[r²SCAN] Sc6SbAs2Te3 in C2/m: resistivity–mean free path product along the worst axis = 49.7 ×10⁻¹⁶ Ω m²
[r²SCAN] Ta3WIr4 in Pmmm: resistivity–mean free path product along the worst axis = 11.4 ×10⁻¹⁶ Ω m²
[r²SCAN] Hf2NiGeSi in C2/m: resistivity–mean free path product along the worst axis = 23.5 ×10⁻¹⁶ Ω m²
[r²SCAN] Ca3Mg3In2Ga in P-62m: resistivity–mean free path product along the worst axis = 22.4 ×10⁻¹⁶ Ω m²
[r²SCAN] Y8RhAg2 in C2/m: resistivity–mean free path product along the worst axis = 44.4 ×10⁻¹⁶ Ω m², charge-current spin polarization P_j = 24 %
[r²SCAN] PdBe12 in I4/mmm: resistivity–mean free path product along the worst axis = 25.0 ×10⁻¹⁶ Ω m²
[r²SCAN] RhPdPt in Pmmn: resistivity–mean free path product along the worst axis = 6.63 ×10⁻¹⁶ Ω m²
[r²SCAN] Ru2Si in C2/m: resistivity–mean free path product along the worst axis = 37.0 ×10⁻¹⁶ Ω m²
[r²SCAN] V2NiAu in P4/mmm: resistivity–mean free path product along the worst axis = 13.6 ×10⁻¹⁶ Ω m²
[r²SCAN] Zn11Sn in I41/amd: resistivity–mean free path product along the worst axis = 18.4 ×10⁻¹⁶ Ω m²
[r²SCAN] Ce2NiO2Se2 in P-4m2: resistivity–mean free path product along the worst axis = 127 ×10⁻¹⁶ Ω m², charge-current spin polarization P_j = 18 %
[r²SCAN] Ta2MoCr in P4/mmm: resistivity–mean free path product along the worst axis = 14.0 ×10⁻¹⁶ Ω m²
[r2SCAN+rVV10] CrNbSe4S in P21/m: resistivity–mean free path product along the worst axis = 317 ×10⁻¹⁶ Ω m², charge-current spin polarization P_j = 22 %
[r²SCAN] La2RhAu3Ga4 in P-4m2: resistivity–mean free path product along the worst axis = 73.4 ×10⁻¹⁶ Ω m²
[r2SCAN+rVV10] Sr2GaBr in P21/m: resistivity–mean free path product along the worst axis = 567 ×10⁻¹⁶ Ω m²
[r²SCAN] Mn4Pd5Pt in C2/m: resistivity–mean free path product along the worst axis = 32.0 ×10⁻¹⁶ Ω m²
[r²SCAN] Y4PtSn8 in Pmm2: resistivity–mean free path product along the worst axis = 56.8 ×10⁻¹⁶ Ω m²
[r²SCAN] PtAg4Au in P4/mmm: resistivity–mean free path product along the worst axis = 13.3 ×10⁻¹⁶ Ω m²
[r²SCAN] Ba3Ga2Al4 in C2/m: resistivity–mean free path product along the worst axis = 54.9 ×10⁻¹⁶ Ω m²
[r²SCAN] HfCu in P4mm: resistivity–mean free path product along the worst axis = 33.5 ×10⁻¹⁶ Ω m²
[r²SCAN] Sr2PtZn2 in C2/m: resistivity–mean free path product along the worst axis = 29.8 ×10⁻¹⁶ Ω m²
[r²SCAN] Au3BiSb in P-1: resistivity–mean free path product along the worst axis = 16.9 ×10⁻¹⁶ Ω m²
[r2SCAN+rVV10] Tl2InUTe4 in P2/m: resistivity–mean free path product along the worst axis = 306 ×10⁻¹⁶ Ω m²
[r²SCAN] Nb2NiZn3 in P63/mmc: resistivity–mean free path product along the worst axis = 16.9 ×10⁻¹⁶ Ω m², charge-current spin polarization P_j = 30 %
[r²SCAN] La6Au5Sn in Cmmm: resistivity–mean free path product along the worst axis = 21.7 ×10⁻¹⁶ Ω m²
[r²SCAN] Zr4ZnAl in I422: resistivity–mean free path product along the worst axis = 31.6 ×10⁻¹⁶ Ω m²
[r²SCAN] V7Cr in I4/mmm: resistivity–mean free path product along the worst axis = 7.10 ×10⁻¹⁶ Ω m²
[r²SCAN] Ni8SbP2 in C2/m: resistivity–mean free path product along the worst axis = 21.3 ×10⁻¹⁶ Ω m²
[r²SCAN] Ti8FeAg3 in P4/mmm: resistivity–mean free path product along the worst axis = 40.8 ×10⁻¹⁶ Ω m²
[r²SCAN] Sr4CaSi3 in I4/mcm: resistivity–mean free path product along the worst axis = 702 ×10⁻¹⁶ Ω m²
[r²SCAN] Ti2Ru in Cmcm: resistivity–mean free path product along the worst axis = 15.3 ×10⁻¹⁶ Ω m²
[r²SCAN] Sr2Pd6CuSi in C2/m: resistivity–mean free path product along the worst axis = 24.6 ×10⁻¹⁶ Ω m²